Compound & System & Theory & Remark & Result \\
\hline
α-cristobalite SiO2(101) with 4.9 NH2 per nm² & reaction N-H* + SiMe3(NMe2) → N-SiMe3* + HNMe2 (first ligand exchange), 1.63 nm² cell & r2SCAN+rVV10 & the surface is metastable, as it has a lower form & d(Si-N) of the new bond, product 1.74 Å \\
β-Si$_3$N$_4$(0001) terminated with 6.0 NH$_2$ and 6.0 NH groups per nm² & reaction N-H* + SiH2Cl2 → N-SiH2Cl* + HCl (first ligand exchange), 1.50 nm² cell & r2SCAN+rVV10 & - & d(Si-N) of the new bond, product 1.69 Å \\
amorphous Si$_2$N$_2$O substrate exposing 1.7 NH$_2$, 3.4 OH and 3.4 NH sites per square nanometer & reaction N-H* + SiH3Cl → N-SiH3* + HCl, 1.18 nm² cell & r2SCAN+rVV10 & its edge-sharing tetrahedra may be unusually reactive; one patch of a glass that a learned potential made; the slab has a lower form & d(Si–N) of the new bond in the product 1.72 Å \\